Simulation summary

the reaction CHC* → CH* + C* on Ru(0001) precovered with 5.9 I per nm², 1.02 nm² cell by harmonic transition-state theory on rev-vdW-DF2 (remark: this method missed its lab check on clean surfaces' barriers) => 200 °C forward rate constant, log10(k/s⁻¹) 1.1, 300 °C forward rate constant, log10(k/s⁻¹) 3.2, 400 °C forward rate constant, log10(k/s⁻¹) 4.6, log10 k<sub>b</sub> (s⁻¹ per site, unit coverages) at 300 °C 0.7
MoF<sub>6</sub>* dissociation to MoF<sub>5</sub>* + F* on NH/Mo(110) with 5.3 NH species/nm², 1.12 nm² cell by harmonic transition-state theory on optB88-vdW//rev-vdW-DF2 (remark: the same calculation in rev-vdW-DF2 missed its lab check on clean surfaces' barriers; the layer rearranges into a higher form than its reference, and a lower one may exist; DFT didn't follow the whole path; the saddle is mainly another motion than the bond's breaking; may be too fast, as any rise to the separated fragments isn't counted) => 200 °C forward rate constant, log10(k/s⁻¹) 11.6, 300 °C forward rate constant, log10(k/s⁻¹) 11.7, 400 °C forward rate constant, log10(k/s⁻¹) 11.8
the reaction CuO(dmap)* → Cu(dmap)* + O* on Cu(111), dmap: 1-dimethylamino-2-propoxide by harmonic transition-state theory on rev-vdW-DF2 (remark: this method missed its lab check on barriers; the saddle has no imaginary mode on a rigid slab) => 200 °C forward rate constant, log10(k/s⁻¹) 9.6, 300 °C forward rate constant, log10(k/s⁻¹) 10.1, 400 °C forward rate constant, log10(k/s⁻¹) 10.5, log10 k<sub>b</sub> (s⁻¹ per site, unit coverages) at 300 °C 11.7
the reaction CH2CC* → CHCC* + H* on Rh(211) by harmonic transition-state theory on r2SCAN+rVV10//rev-vdW-DF2 (remark: the same calculation in rev-vdW-DF2 missed its lab check on barriers; the slab's lower magnetic state isn't used) => 200 °C forward rate constant, log10(k/s⁻¹) 4.7, 300 °C forward rate constant, log10(k/s⁻¹) 6.3, 400 °C forward rate constant, log10(k/s⁻¹) 7.4, log10 k<sub>b</sub> (s⁻¹ per site, unit coverages) at 300 °C 6.7
reaction Zn(N(CH3)2)(C2H5)* → Zn(C2H5)* + N(CH3)2* on W(110) by harmonic transition-state theory on RPBE//rev-vdW-DF2 (remark: no saddle, as the path falls straight to the products) => 200 °C forward rate constant, log10(k/s⁻¹) 13.0, 300 °C forward rate constant, log10(k/s⁻¹) 13.1, 400 °C forward rate constant, log10(k/s⁻¹) 13.1, log10 k<sub>b</sub> (s⁻¹ per site, unit coverages) at 300 °C 7.7, log10 of the reactive sticking coefficient at 300 °C 0.0
bond-breaking step that turns adsorbed AlClF<sub>2</sub> into adsorbed AlF<sub>2</sub> plus chlorine adatom on Al/Ir-terminated IrAl(110) by harmonic transition-state theory on r2SCAN+rVV10//rev-vdW-DF2 (remark: the same calculation in rev-vdW-DF2 missed its lab check on barriers; an earlier saddle may be higher) => 200 °C forward rate constant, log10(k/s⁻¹) 9.2, 300 °C forward rate constant, log10(k/s⁻¹) 9.9, 400 °C forward rate constant, log10(k/s⁻¹) 10.3, log10 k<sub>b</sub> (s⁻¹ per site, unit coverages) at 300 °C 9.7, log10 of the reactive sticking coefficient at 300 °C 0.0
Cl atom transfer from adsorbed SiCl<sub>2</sub>F<sub>2</sub> to the Si-terminated CoSi<sub>2</sub>(111) surface, leaving SiClF<sub>2</sub>* by harmonic transition-state theory on optB88-vdW//rev-vdW-DF2 (remark: the same calculation in rev-vdW-DF2 missed its lab check on barriers) => 200 °C forward rate constant, log10(k/s⁻¹) 0.3, 300 °C forward rate constant, log10(k/s⁻¹) 2.4, 400 °C forward rate constant, log10(k/s⁻¹) 3.9, log10 k<sub>b</sub> (s⁻¹ per site, unit coverages) at 300 °C -2.9, log10 of the reactive sticking coefficient at 300 °C -10.4
the reaction SiH(CH3)3* → Si(CH3)3* + H* on Ir(111) precovered with 11.6 F per nm², 1.03 nm² cell by harmonic transition-state theory on r2SCAN+rVV10//rev-vdW-DF2 (remark: the same calculation in rev-vdW-DF2 missed its lab check on clean surfaces' barriers; an adsorbed state may be short-lived; may be too fast, as any rise to the separated fragments isn't counted) => 200 °C forward rate constant, log10(k/s⁻¹) 13.0, 300 °C forward rate constant, log10(k/s⁻¹) 13.1, 400 °C forward rate constant, log10(k/s⁻¹) 12.9